DFT results

InAlSe3 [Cmc2_1] by rev-vdW-DF2 => energy of formation -0.7 eV/atom
Ca2CuN2 [I4/mmm], neutral Ca_i center, 25-atom cell, μi = μi(pure element) by DFT (r2SCAN) => defect formation energy 1.5 eV
KTlSe2(100) surface [I4/mcm], 12.0 Å slab by DFT (LDA) => ionization energy 5.8 eV
MgHf2Ir3(101) surface [P4/mmm], 9.0 Å slab by DFT (r2SCAN) => mean distance to the nearest neighbour 2.645 Å, distance between the film's outermost nuclei 7.707 Å, shortest distance between two atoms 2.551 Å
FeTa2O6 [C2/m], neutral V_O center (next to 1 Ta), cell size N_atoms = 36 by MS-PBEl (remark: doubtful) => calculated widest gap near the Fermi level 0.283 eV, calculated gap between filled and empty levels 0.000 eV
ordered K0.5Rb1.5CuAuCl2Br4 [P-4m2] by r2SCANh => calculated band gap 0.9 eV
NbSn2(101) surface [I4/mcm], 6.5 Å slab by DFT-PBEsol (remark: doubtful: the cells may differ in a second way, such as a distortion that only some of them made, so their differences needn't come from the stated change) => work function 4.4 eV
NbVSi(001) surface [Pnma], 3.9 Å slab by DFT (r2SCAN) => mean distance to the nearest neighbour 2.512 Å, distance between the film's outermost nuclei 2.460 Å, shortest distance between two atoms 2.470 Å
Ta3Mo8(001) surface [C2/m], 11.9 Å slab by DFT (r2SCAN) => surface energy 3.4 J/m2
TiCo [Pm-3m], Rh_Co center, substituted fraction x = 1/16 by DFT-PBEsol => density of states within about 0.4 eV of the Fermi level 1.129 states/eV per atom, spin polarisation near the Fermi level 12.12 %, net spin moment of the cell 11.41 μB, largest spin moment on one atom 0.841 μB
La4Te7 [Cmm2], Br_Te center (5-fold site), substituted fraction x = 1/21 by HISS => density of states within about 0.4 eV of the Fermi level 0.137 states/eV per atom
SrCuNiP2 [I-4m2] by DFT-PBEsol => elastic constant C33 167.9 GPa, elastic constant C44 94.75 GPa, Poisson's ratio (Hill average) 0.220, longitudinal speed of sound in a polycrystal 5.897 km/s, transverse speed of sound in a polycrystal 3.533 km/s, elastic Debye temperature 468.3 K
SrMg4Ge3 [P4/mmm], neutral V_Ge center (8-fold site), 32-atom cell, μi = μi(pure element) by hybrid DFT (HSE06) (remark: doubtful: it includes the strain energy of another functional's geometry) => defect formation energy 2.3 eV
Ti2NiAs [P2_1/m] by DFT (r2SCAN) => shortest distance between two atoms 2.363 Å
SrRhO6I [P312], neutral Rh_i center, 27-atom cell, μi = μi(pure element) by DFT (r2SCAN) (remark: doubtful) => defect formation energy 3.1 eV
Pd8Si2S(110) surface [C2/m], 11.5 Å slab by hybrid DFT (HSE06) => work function 4.6 eV
delafossite LaCuO2 [R-3m], Ge substituting for Cu, 1 in 8 by DFT (r2SCAN) => substitution energy 0.6 eV
MoRh3Al2(110) surface [P4/mmm], 8.1 Å slab by DFT (r2SCAN) => density of states within about 0.2 eV of the Fermi level 0.564 states/eV per atom
In4NP3(11-20) surface [P3m1], 6.0 Å slab by HISS => electron affinity 4.1 eV
VPd9Al2 [P4/mmm], Co_Pd center (site 1 of 4), substituted fraction x = 1/36 by DFT-PBEsol => substitution energy 0.5 eV
ordered Sn0.5Si3Ge1.5C2 [Cm], neutral V_C center (site 2 of 4), cell size N_atoms = 42 by DFT (r2SCAN) => density of states within about 0.4 eV of the Fermi level 0.164 states/eV per atom
Ti5CuSb2 [C2/c], Li_Cu center, substituted fraction x = 1/4 by hybrid DFT (HSE06) => substitution energy 1.1 eV
SrMg2Pd [Cmcm], Ba_Sr center, substituted fraction x = 1/8 by rev-vdW-DF2 (remark: doubtful: it includes the strain energy of another functional's geometry) => substitution energy 0.2 eV
LaNi3Zn2(110) surface [Cmcm], 18.4 Å slab by MACE-MPA-0 (machine-learned potential) => surface energy 1.1 J/m2